With r2SCAN+rVV10, we obtain for CoGeNS2 (space group Pc) (remark: the magnetic order is undecided) a net magnetic moment of 0.00 μB/atom.
With r²SCAN, we obtain for FeGa2 (space group Fddd) a net magnetic moment of 0.00 μB/atom.
With r²SCAN, we obtain for VFe4Co (space group P4/mmm) a net magnetic moment of 1.74 μB/atom.
With r²SCAN, we obtain for ZrGe7 (space group Cmcm) a net magnetic moment of 0.00 μB/atom.